DFT-r2SCAN predicts that orthorhombic NaAs (space group Immm) has a net magnetization of 0.0 Bohr magnetons per atom.
DFT-r2SCAN gives orthorhombic Cu2In6O5Br5 (space group Pmmn) a net magnetization of 0.0 Bohr magnetons per atom.
r²SCAN+rVV10 predicts that rhombohedral Rb11Ag3O5 (space group R-3m) has a net magnetization of 0.0 Bohr magnetons per atom.
DFT-r2SCAN predicts that YPO4 (space group P21/c) has a net magnetization of 0.0 Bohr magnetons per atom.
DFT-HSE06 predicts that tetragonal TiGeO4 (space group I-4m2) has a net magnetization of 0.0 Bohr magnetons per atom.
DFT-r2SCAN predicts that orthorhombic SrB4S7 (space group Pmn2_1) has a net magnetization of 0.0 Bohr magnetons per atom.
r²SCAN+U predicts that monoclinic lead molybdenum oxide (space group P2_1/c) has a net magnetization of 0.0 Bohr magnetons per atom.
DFT-r2SCAN predicts that tetragonal TiFeRhAl (space group P4/nmm) has a net magnetization of 0.0 Bohr magnetons per atom.
r²SCAN+rVV10 predicts that Si4B30As4P (space group P-1) has a net magnetization of 0.0 Bohr magnetons per atom.
r²SCAN+rVV10 gives rhombohedral lead metastannate (space group R-3) a net magnetization of 0.0 Bohr magnetons per atom.
r²SCAN+U gives tetragonal Cs3MnO4 (space group I-42m) (remark: the magnetic order is undecided) a net magnetization of 0.2 Bohr magnetons per atom.
DFT-r2SCAN predicts that orthorhombic Ag2PdPtS4 (space group Pbam) has a net magnetization of 0.0 Bohr magnetons per atom.
DFT-r2SCAN gives tetragonal tetrairon mononitride (space group I4/mmm) a net magnetization of 2.2 Bohr magnetons per atom. In the lab, Fe4N (Pm-3m) shows a saturation moment per atom of 1.78 μB.
DFT-r2SCAN predicts that cubic Ir8ZnAl7 (space group Pm-3m) has a net magnetization of 0.0 Bohr magnetons per atom.
DFT-r2SCAN predicts that tetragonal Na4Li3Se (space group P4/nmm) (remark: the magnetic order is undecided) has a net magnetization of 0.0 Bohr magnetons per atom.
DFT-r2SCAN gives tetragonal CsZn2SiAs3 (space group P4_2/mmc) a net magnetization of 0.0 Bohr magnetons per atom.